Computed values

1. monoclinic O2Zr, pair made of niobium replacing zirconium and silicon replacing zirconium, most favourable atomic arrangement for each defect charge: DFT-r2SCAN (remark: the supercell may bias an open shell's anisotropy; not checked against measurements) dΔE_f/dε for (001) in-plane biaxial strain (positive in tension), q = -1, εF = 0 at the VBM 73 meV/%, dE^f/dε under [100] uniaxial tension, charge state -1, EF = EV -84 meV/%
2. beta-N4Si3 [P6_3/m], pair made of phosphorus replacing silicon and titanium replacing silicon, most favourable atomic arrangement for each defect charge: DFT-HSE06 (remark: the supercell may bias an open shell's anisotropy; not checked against measurements) dΔE_f/dε for (001) in-plane biaxial strain (positive in tension), q = -2, εF = 0 at the VBM -343 meV/%, lowest slope of formation energy vs. tensile strain among defect orientations, uniaxial stress along [100], charge -2, Fermi level at the valence band maximum -196 meV/%, maximum strain derivative of the defect formation energy over orientations, uniaxial tension along [100], charge state -2, Fermi level at the VBM -48 meV/%
3. sinoite (N2OSi2), pair made of carbon replacing nitrogen and carbon replacing nitrogen, most favourable atomic arrangement for each defect charge: DFT-r2SCAN (remark: the supercell may bias an open shell's anisotropy; not checked against measurements) dΔE_f/dε for (001) in-plane biaxial strain (positive in tension), q = -1, εF = 0 at the VBM -139 meV/%, dE^f/dε under [100] uniaxial tension, charge state -1, EF = EV -56 meV/%
4. alpha-Al2O3, pair made of carbon replacing oxygen and nitrogen replacing oxygen, most favourable atomic arrangement for each defect charge: DFT-HSE06 (remark: the spin is unsure; the supercell may bias an open shell's anisotropy; not checked against measurements) dΔE_f/dε for (001) in-plane biaxial strain (positive in tension), q = +1, εF = 0 at the VBM -150 meV/%, lowest slope of formation energy vs. tensile strain among defect orientations, uniaxial stress along [100], charge +1, Fermi level at the valence band maximum -80 meV/%, maximum strain derivative of the defect formation energy over orientations, uniaxial tension along [100], charge state +1, Fermi level at the VBM -20 meV/%